[optB88-vdW] Pd3S2 (R32), (10-11) facet, 8.7 Å thin film: electron work function = 4.94 eV
[vdW-DF3-opt2] PdAuIn4 (P4/mmm), (101) facet, 3.7 Å thin film: electron work function = 4.18 eV
[DFT (PBEsol)] PtNiSb4 (P2/m), (110) facet, 12.6 Å thin film: electron work function = 4.67 eV
[hybrid DFT (HSE06)] IrCo2NiGa4 (R-3m), (11-20) facet, 4.1 Å thin film: electron work function = 4.87 eV
[DFT (r2SCAN)] ZnInF6 (R-3), (11-20) facet, 13.2 Å thin film: electron work function = 10.29 eV
[DFT (r2SCAN)] Pt2Cu (Pnma), (001) facet, 16.2 Å thin film: electron work function = 5.03 eV
[BEEF-vdW] LaTaGe (P4/nmm), (100) facet, 4.0 Å thin film: electron work function = 3.29 eV
[r²SCAN+SOC] BaLa4 (I4/mmm), (101) surface, 11.0 Å film: electron work function = 2.75 eV
[DFT (PBEsol)] Fe (elemental iron) (P6/mmm), (11-20) facet, 5.7 Å thin film (remark: doubtful): electron work function = 4.97 eV [expt.: Fe (bcc, Im-3m): work function = 4.7 eV (photoelectric)]
[DFT (PBEsol)] CaZnGa3 (I4mm), (100) facet, 8.3 Å thin film: electron work function = 4.03 eV
[vdW-DF2] In3GaN4 (R-3m), (11-20) surface, 8.0 Å film: electron work function = 4.70 eV
[hybrid DFT (HSE06)] SrPdSi (P213), (001) facet, 13.0 Å thin film: electron work function = 3.20 eV
[DFT (PBEsol)] Mg3Sc4Ru (P4/mmm), (110) facet, 4.5 Å thin film: electron work function = 3.44 eV
[HSE03] NbNi3 (P63/mmc), (0001) facet, 6.4 Å thin film: electron work function = 4.84 eV
[r²SCAN+SOC] WP4 (C2/c), (001) facet, 8.1 Å thin film: electron work function = 5.04 eV
[hybrid DFT (HSE06)] Pt5P2 (C2/c), (001) surface, 3.7 Å film (remark: doubtful): electron work function = 5.01 eV
[hybrid DFT (HSE06)] V3Mo, thin film exposing the (100) face, ~9 Å thick ({100} of the parent cubic lattice), outermost V replaced by Ta: electron work function = 4.35 eV
[DFT (PBEsol)] ReCr2O6 (P42/mnm), (100) facet, 9.0 Å thin film: electron work function = 5.33 eV
[DFT (r2SCAN)] CsInVCl6 (P312), (11-20) facet, 9.8 Å thin film (remark: not the ground state; doubtful: the cell's symmetry or starting geometry may have kept it from a lower structure): electron work function = 4.92 eV
[DFT (r2SCAN)] Sc6Se5S (C2/m), (010) facet, 11.4 Å thin film: electron work function = 2.98 eV
[DFT (PBEsol)] Ti6BP2 (P-62m), (10-10) surface, 11.3 Å film: electron work function = 3.88 eV
[DFT (PBEsol)] Ni2CuAl4 (R-3m), (10-11) facet, 10.4 Å thin film: electron work function = 4.40 eV
[DFT (PBEsol)] InGa5Te3Se3, neutral Te_Ga center (site 5 of 5) in a sheet, supercell size: 36 atoms (remark: doubtful): electron work function = 4.47 eV
[HSE12s] V4GeSiN2 (P-6m2), (11-20) facet, 5.9 Å thin film: electron work function = 4.21 eV